DFT results

With r2SCAN+rVV10, we obtain for a gain peak (mostly the antisymmetric Si-O stretch of O bonded to two Si) in the infrared difference spectrum (after less before, reacting groups only, field normal to the surface, 20 cm-1 line width) of the step O-H* + SiH3(NiPr2) → O-SiH3* + HNiPr2 on OH-terminated amorphous SiO2 (4.1 OH nm⁻²) (A_cell = 1.5 nm²) (remark: not checked against measurements; one small patch, and a learned potential made the glass; the product may have lower forms) an increase in IIR per cell, reported as one line of the same peak amplitude of 120 km/mol.
With r2SCAN+rVV10, we obtain for a gain peak (mostly the umbrella of CH3 bonded to Al) in the infrared difference spectrum (after less before, reacting groups only, field normal to the surface, 20 cm-1 line width) of the step AlMe3 → AlMe2* + Me* on bare Ru(0001) (1.0 nm² cell) (remark: not checked against measurements; the product may have lower forms) an increase in IIR per cell, reported as one line of the same peak amplitude of 9.9 km/mol.
With r2SCAN+rVV10, we obtain for a gain peak (mostly the symmetric N-H stretch of hydrogen-bonded NH2 bonded to Si) in the infrared difference spectrum (after less before, reacting groups only, field normal to the surface, 20 cm-1 line width) of the step N-H* + Si(nPr)(OMe)3 → N-Si(nPr)(OMe)2* + MeOH on β-Si3N4(0001) (NH2: 6.0 nm⁻², NH: 6.0 nm⁻²) (A_cell = 1.5 nm²) (remark: not checked against measurements; the product may have lower forms) an increase in IIR per cell, reported as one line of the same peak amplitude of 17 km/mol.
Calculations on a gain peak (mostly the C-H stretch of CH bonded to two C and Ru) in the infrared difference spectrum (after less before, reacting groups only, field normal to the surface, 20 cm-1 line width) of the step RuCp2 → Ru(C5H5)* + C5H5* on bare Rh(111) surface (A_cell = 1.0 nm²) with r2SCAN+rVV10 (remark: not checked against measurements; the product may have lower forms) yield an increase in IIR per cell, reported as one line of the same peak amplitude of 2.0 km/mol.
With r2SCAN+rVV10, we obtain for a gain peak (mostly the Si-H stretch of SiH bonded to three Si) in the infrared difference spectrum (after less before, reacting groups only, field normal to the surface, 20 cm-1 line width) of the step BH3(g) + H* → BH2* + H2(g) (at a surface Ge atom next to Si) on (2×1) phase of H-covered Si(001) (A_cell = 2.4 nm²) (remark: not checked against measurements; the product may have lower forms) an increase in IIR per cell, reported as one line of the same peak amplitude of 11 km/mol.
Calculations on a gain peak (mostly the scissor of CH2 bonded to C and O) in the infrared difference spectrum (after less before, reacting groups only, field normal to the surface, 20 cm-1 line width) of the step O-H* + Si(OEt)4 → O-Si(OEt)3* + EtOH on OH-terminated amorphous InGaZnO4 (6.9 OH nm⁻²) (A_cell = 1.2 nm²) with r2SCAN+rVV10 (remark: not checked against measurements; one small patch, and a learned potential made the glass; the product may have lower forms) yield an increase in IIR per cell, reported as one line of the same peak amplitude of 2.8 km/mol.